Calculated properties

| formula | symmetry | theory | E_form [eV/atom] |
|---|---|---|---|
| TaNbMn2 | P4/mmm | DFT (r2SCAN) | -0.05 |
| Pd14AgTe | Amm2 | DFT (r2SCAN) | -0.04 |
| Sc2NiGeSi | C2/m | DFT (r2SCAN) | -0.90 |
| C12H16CoN6O2S2 | P-1 | r2SCAN+rVV10 | -0.16 |